Q: What does rev-vdW-DF2 give for the reaction Ti(N(CH3)2)3(Cp)* → Ti(cyclo[CCHCHCHCH])(N(CH3)2)3* + H* on Si-terminated C54-TiSi2(111) precovered with 7.7 CH3 per nm² (1.82 nm² cell) (remark: this method missed its lab check on clean surfaces' barriers; the barrier may be too high, as the path starts above the reactants' lowest state; the surface itself rearranges; the layer rearranges into a higher form than its reference, and a lower one may exist)?
A: The transition-state energy relative to the gas-phase reactant is 2.20 eV.

Q: What does rev-vdW-DF2 give for Co(CH3N(CH2)CH2CH2N(CH3)CH3)Cl2 adspecies on the (110) surface of Co/Si-terminated CoSi2 (remark: some starts fell apart, so it may be short-lived)?
A: The C-C bond length of the adsorbed species is 1.53 angstrom, the adsorbate Co–N bond length is 2.30 angstrom and the d_max(Co-Cl) within the adsorbate is 2.25 angstrom.

Task: estimate the HSE06 on r2SCAN geometries result for an O atom (bonded to 4 Ga; 2.57 Å from the defect) at interstitial H (charge -1; as H on metal; nearest metals Ga at 1.5 Å, Ga at 2.2 Å, Ga at 2.7 Å, Ga at 2.8 Å and Ga at 2.9 Å) in amorphous Ga2O3 (remark: such values missed their lab check; a learned potential made the glass; usually not the lowest form at this charge).
Answer: ¹⁷O QCC (C_Q) 2.43 MHz

Q: What does HSE06 on r2SCAN+rVV10 geometries give for NaCl-type AlN with 4.17% In and 4.17% Gd substitution on the cation sublattice (stress-free, one quasi-random Al44In2Gd2N48 cell) (remark: this method missed its lab check; 4f levels left out)?
A: The theoretical energy gap (counting any defect levels) is 4.85 eV.

Q: What does r2SCAN meta-GGA give for a Ga atom (bonded to 4 O; 3.65 Å from the defect) at interstitial H (charge -1; as H on metal; nearest metals Zn at 1.8 Å, In at 1.8 Å, Zn at 3.2 Å, Ga at 3.4 Å and Ga at 3.7 Å) in amorphous mixed oxide of indium, gallium and zinc in the atomic proportions 4:1:1 (remark: not checked against measurements; a learned potential made the glass; usually not the lowest form at this charge; includes a lasting rearrangement of the glass; without the cell's charged background, about 0.2 eV higher per unit of positive charge; with the core hole its sign may differ)?
A: The Ga 1s binding energy shift in the initial-state approximation, relative to the Ga mean in the pristine film is -0.11 eV and the initial-state Ga 1s core-level binding energy shift relative to the same atom in the defect-free structure is 0.10 eV.

Task: estimate the binary-encounter-Bethe (BEB) theory on G0W0 levels//ωB97X-D3(BJ) result for gaseous GaH3 (name: gallium trihydride) (remark: this method missed its lab check).
Answer: peak total electron-impact ionisation cross-section 4.57 Å²

Q: What does r2SCAN meta-GGA give for a Si vacancy with added 4 H near the interface of HfO2 on Si(001) (3.1 Å into the Si from interface 1, the upper (001) face of Si against HfO2) (remark: one site in one model; includes a wider rearrangement of the stack; the carrier is trapped on other atoms nearby; its depth differs with its charge; not checked against measurements)?
A: The total detachment energy of 4 H to free atoms at unchanged charge state +1 is 11.52 eV.

Task: estimate the HSE06 ΔSCF on r2SCAN+rVV10 geometries result for a C atom (in CO; bonded to O, and to Si of the surface) of reacted Mo(CO)6 (split into C5MoO5 (on Ge and Si) and CO (on Si)) on clean p(2×2)-reconstructed Si0.5Ge0.5(100) surface with asymmetric dimers (coverage 0.82 per nm²) (remark: not checked against measurements; one random arrangement of the alloy; other products may be lower; less sure, as electrons probably drifted into a level that the hole pulls down).
Answer: C 1s CLS relative to the C bonded to O and Mo in gas-phase molybdenum hexacarbonyl -1.69 eV

Q: What does LAK on r2SCAN geometries give for an O atom (bonded to 2 Ga and 1 Zn; 3.95 Å from the defect) at an O vacancy with one H 3.8 Å away (charge -1; as H on metal; the missing O was bonded to 3 Ga; the metals nearest to the vacant site are Ga at 1.4 Å, In at 2.1 Å, Zn at 2.4 Å, Ga at 3.3 Å and Ga at 3.4 Å) in amorphous mixed oxide of indium, gallium and zinc in the atomic proportions 1:3:2 (remark: such values missed their lab check; a learned potential made the glass; metals trap two of the electrons, and in HSE06 such forms are almost never as stable as charge +1)?
A: The ¹⁷O QCC (C_Q) is 4.46 MHz.

Task: estimate the RPBE//rev-vdW-DF2 result for the dissociation of adsorbed SiBrCl3 into adsorbed SiBrCl2 and adsorbed Cl on the Si-terminated (021) surface of ZrSi2 (c < a < b setting) (remark: DFT didn't follow the whole path).
Answer: transition-state energy relative to the gas-phase reactant 0.87 eV

Task: estimate the r2SCAN-D4/SMD//B3LYP-D4 result for the silicon nitride wet-etch step in which aqueous H3O⁺ breaks the Si-N bond of the model cluster SiF3-NHSiF3 by acid hydrolysis (3 further explicit waters, etchant at 1 mol/L, associative path) (remark: this method missed its lab check; the change with temperature is unreliable; probably too high, as the hydronium must stay beside the bond; ωB97M-V's Si-N barriers are far below those from measured etch rates).
Answer: log10 k (Eyring, per bond, k in s⁻¹, 80 °C, 1 M etchant) 5.1 and log10 k (Eyring, per bond, k in s⁻¹, 160 °C, 1 M etchant) 4.7

Q: What does r2SCAN on HSE06 geometries give for a substitutional ruthenium impurity at the zirconium site (Ru_Zr) in m-ZrO2 (charge 0, spin 1, about C1 symmetry, nucleus: Zr with 7 O at 2.05 to 2.26 Å, 3.17 Å from the atom with the most spin)?
A: The net unpaired spin inside the atomic Voronoi polyhedron is 0.003 electrons.